Computed values

Crystal, Space group, Case, measured, Theory, Remark, Result
Ag₄SnSe₅(100), "P-1, triclinic", -, -, r2SCAN+rVV10, perhaps lowered by a distortion, surface energy per unit area 0.41 J/m²
27R-SiC, R3m, (11-20) surface, SiC (phase not stated): mean surface energy = 2.8 J/m² (ceramic), r²SCAN, -, surface energy per unit area 3.06 J/m²
BaPd2Ge, Pmmn, -, -, r²SCAN, -, calculated bandgap 0.00 eV
ZnInAsSe, "Pmn2₁, orthorhombic", -, -, r2SCAN+rVV10, -, V/N 25.3 Å3/atom